Computed values

Hf$_2$Ti$_2$NbN$_5$ (R-3m) | PET-MAD-S 1.6 (machine-learned potential) | compression modulus: 232 GPa
CsRb2ReO4 (I-4) | GGA-PBEsol | compression modulus: 29 GPa
Ac$_2$SeTeCl$_2$ (P-3m1) | GGA-PBEsol | compression modulus: 55 GPa
CoRh$_6$Ag (P4/mmm) | GGA-PBEsol (remark: not the ground state) | compression modulus: 250 GPa
Nb$_3$Si$_2$ (P4/mbm) | SG4 | compression modulus: 208 GPa
LaOH (R-3m) | r²SCAN | compression modulus: 90 GPa
SrGeH$_6$ (R-3m) | PET-MAD-S 1.6 (machine-learned potential) | compression modulus: 38 GPa
Bi$_2$InS$_4$I (C2/m) | PET-MAD-S 1.6 (machine-learned potential) | compression modulus: 28 GPa